Computed values

With LDA (VWN), we obtain for Tl2SnCl6 (Fm-3m, no. 225) (at 1 GPa) (remark: doubtful) a hole mass (harmonic mean over directions) of 1.328 m_e.
Calculations on PtNiSi2 (Pmc21, no. 26) (-1.5% biaxial strain in the (001) plane) with r2SCAN yield a volume of 13 Å³/atom.
Calculations on Sn2Ge3Te5 (Cm, no. 8) (+2.4% biaxial strain in the (001) plane, other dimensions held) with PBE+rVV10L yield a calculated smallest direct gap of 0.593 eV.
Calculations on CuGaSTe (I212121) (-2.4% biaxial strain in the (010) plane) with PBE+D3(BJ) yield a calculated smallest direct gap of 0.289 eV.
Calculations on GeC4Si3 (P3m1, no. 156) (at 20 GPa) with revPBE yield a calculated smallest direct gap of 2.684 eV.
Calculations on AuCuPdSn (P3m1) with SevenNet-l3i5 (machine-learned potential) (remark: without LO-TO splitting) yield a highest zone-center phonon of 225 cm-1.
With MACE-MPA-0+D3(BJ) (machine-learned potential), we obtain for MgGe3O7 (C2, no. 5) a formation energy of -2.1 eV/atom.
Calculations on ZrGe2SiO8 (C2) with rigid-ion Morse (force field) yield a volume of 19 Å³/atom.
With PET-OMat-S (machine-learned potential), we obtain for MnFe2CoNi8 (Pmm2) a volume of 11 Å³/atom.
With r2SCAN, we obtain for Si5Ge4Sn (R3m) a lattice constant a of 3.981 Å, a lattice constant c of 49.03 Å, a density of 4.069 g/cm³, a mean distance to the nearest neighbour of 2.415 Å, a shortest distance from Ge to its first shell of neighbours of 2.398 Å and a longest distance from Ge to its first shell of neighbours of 2.538 Å.
With LDA, we obtain for gamma-InSe (-3% uniaxial strain along [0001]) a lowest optical phonon at the zone centre (negative if imaginary) of 40.45 cm⁻¹.
With PBEsol, we obtain for YRe2SiC (Cmcm, no. 63) (+1.2% shear strain between [010] and [001]) a calculated band gap of 0.0 eV.